Formula, Space group, Case, experimental value, Method, Remark, Result
SrCd3Ga2, "P6/mmm, No. 191", -, -, LDA, -, V/N 22 Å³ per atom
Na2ScPSe2S2, "P2/m, No. 10", -, -, HSE06, -, formation energy from the elements -1.1 eV atom⁻¹
Sr3WO6, Fm-3m, on the lattice of Ba3WO6, -, mBJ, doubtful, hole effective mass (harmonic mean over directions) 2.622 m₀
Ta5WCo4, "P4/mmm, No. 123", -, -, RPA@r2SCAN, -, formation energy from the elements 0.0 eV atom⁻¹
CsKZn2As2, "P-3m1, No. 164", -, -, HSE06, -, V/N 29 Å³ per atom
CrCu5As, "P4/mmm, No. 123", -, -, PET-OMat-S (machine-learned potential), not the ground state; doubtful: it relaxed to a cell whose proportions differ from the given one's by over 8%; without LO-TO splitting, highest optical phonon frequency at Γ 238 1/cm
WNbSi4C6, "P3m1, No. 156", -, -, SevenNet-0 (machine-learned potential), without LO-TO splitting, highest optical phonon frequency at Γ 825 1/cm
LiNaPb2Cl6, "R3, No. 146", R3 order with 100% unlike pairs, -, r2SCAN, -, V/N 26 Å³ per atom
LaPdSb, P63/mmc, -, -, HSE06, -, density of electronic states g(E) within roughly 0.4 eV on either side of the Fermi level 0.315 states/eV per atom
ScHfNi4Si2, "Amm2, No. 38", -, -, PBEsol, -, Θ_D (elastic) 460.7 K
BaSrScFeO6, "F-43m, No. 216", -, -, r2SCAN, not the ground state, average electron effective mass 0.93 m₀
ScCo2Sn, "P4/mmm, No. 123", P4/mmm order with 67% unlike pairs, ScCo2Sn (Fm-3m): saturation moment per atom 0.255 μB (at 4.2 or 5 K), PBEsol, -, magnetic moment 0.2 μB/atom
Co3PdNi4, "C2/m, No. 12", -2% biaxial strain in the (100) plane, -, EAM (force field), -, energy difference ΔE with respect to the unstrained lattice 5.631 meV per atom; mean in-plane normal stress in the tension-positive convention -4.120 GPa
Ge5Si2, "R3m, No. 160", at 3 GPa, -, PBEsol, -, hole effective mass (harmonic mean over directions) 0.102 m₀
LiRuPb2O6, I4/m, -, -, MACE-MPA-0 (machine-learned potential), doubtful: it relaxed to a cell whose proportions differ from the given one's by over 8%, lowest zone-center optical phonon frequency (negative if imaginary) -109.3 1/cm
SrTaNO2, "Ima2, No. 46", -1.5% biaxial strain in the (001) plane, unstrained SrTaNO2 (I4/mcm): band gap 2.1 eV, vdW-DF2, -, theoretical E_gap 1.0 eV
Re3Fe, "P63/mmc, No. 194", -, -, optPBE-vdW, doubtful, highest spin magnetic moment among all atomic sites 0.605 Bohr magnetons
Sr4As2ClBr, P-1, at 1.5 GPa, -, r2SCAN, -, V/N 30 Å³ per atom
Ni4AgAl5, "P4/mmm, No. 123", -, -, PBEsol, -, V/N 13 Å³ per atom
SnVMoS6, P3m1, at 2 GPa, -, TASK, -, density of electronic states g(E) within roughly 0.2 eV on either side of the Fermi level 0.260 states/eV per atom; degree of spin polarisation around E_F 53.68 %; highest spin magnetic moment among all atomic sites 1.464 Bohr magnetons
Rh2CoAl3, "P4/mmm, No. 123", -, -, r2SCAN, doubtful: it includes the strain energy of another functional's geometry, formation energy from the elements -0.9 eV atom⁻¹
C2N2Te2, P212121, -, -, PET-OMat-S+D3(BJ) (machine-learned potential), doubtful: it relaxed to a cell whose proportions differ from the given one's by over 8%, V/N 23 Å³ per atom
Sc3GaO, "Pmmm, No. 47", -, -, HISS, -, V/N 17 Å³ per atom
NiVO4, "C2/m, No. 12", -, -, PBEsol, doubtful, formation energy from the elements -1.7 eV atom⁻¹
ScPb2TaO6, "P21/c, No. 14", at 6 GPa, -, B3PW91, -, theoretical E_gap 4.0 eV
CoPt6In, "P4/mmm, No. 123", -, -, PBEsol+DMFT, not the ground state, largest local d moment surviving at long times in the paramagnet 1.655 Bohr magnetons; largest instantaneous d-shell moment m_inst 1.914 Bohr magnetons; effective mass enhancement 2.432
Ru2Co5Ni, I4/mmm, -, -, PET-OMat-S (machine-learned potential), without LO-TO splitting, highest optical phonon frequency at Γ 253 1/cm
Sr3Al, "P4/mmm, No. 123", -, -, PBEsol, -, lowest zone-center optical phonon frequency (negative if imaginary) 57.76 1/cm
SiSe2, "P21/c, No. 14", -1% uniaxial strain along [010], -, PBEsol, -, "energy difference ΔE with respect to the unstrained lattice 0.147 meV per atom; σ (uniaxial, tension positive) -0.146 GPa"
CoPtRh3Al3, "P4mm, No. 99", -, -, PBEsol, doubtful, density of electronic states g(E) within roughly 0.2 eV on either side of the Fermi level 0.764 states/eV per atom
NbIrSi, F-43m, on the lattice of NbIrGe, -, PBEsol, -, "Hill-averaged Poisson ratio 0.309; v_L (polycrystal) 5.515 km/s; speed of sound (shear waves, polycrystal) 2.902 km/s; Θ_D (elastic) 371.4 K"
In2Ga2Al3Sb7, "R3m, No. 160", -, -, PET-MAD-S 1.6 (machine-learned potential), -, lowest zone-center optical phonon frequency (negative if imaginary) 24.20 1/cm